DFT results

Y2MnPt4Al3 (P-4m2, no. 115) | r2SCAN | plasma frequency ω_p: 2.37 eV | root-mean-square Fermi velocity: 2.63 ×10⁵ m/s | λ × ρ_0: 26.3 ×10⁻¹⁶ Ω m² | lowest Drude plasma frequency: 2.23 eV | ħω_p (max): 2.44 eV | resistivity scaling figure of merit ρλ for the best axis: 25.8 ×10⁻¹⁶ Ω m²
HfNi9Sn2 (P4/mmm, no. 123) | r2SCAN | Hf 5d partial density of states at the Fermi level per eV per Hf atom: 0.073 | Ni 3d partial density of states at the Fermi level per eV per Ni atom: 0.38 | Sn 5s partial density of states at the Fermi level per eV per Sn atom: 0.026 | Sn 5p partial density of states at the Fermi level per eV per Sn atom: 0.15